Calculated properties

At the HSE06 hybrid DFT level, BaCaLi4N6Si2Sr [No. 1] shows a computed direct gap E_g^dir of 3.37 eV and a computed band gap including spin-orbit coupling of 3.31 eV.

At the r2SCAN meta-GGA level, fcc H2Sc (no spin) shows a mass density of 2.88 g/cm³ and a density of states at the Fermi energy of 0.224 per eV per atom. In the lab, H2Sc (Fm-3m) shows a density of 2.851 g/cm³ (X-ray).

According to r2SCAN meta-GGA, Ni3CdB2 [C2/m] has a bulk modulus K of 183 GPa.

At the HSE06 hybrid DFT level, CuOsO4 [Cmmm] shows a computed direct gap E_g^dir of 1.75 eV, a mass density of 8.33 g/cm³ and a decomposition energy (negative if stable) of 11 meV/atom.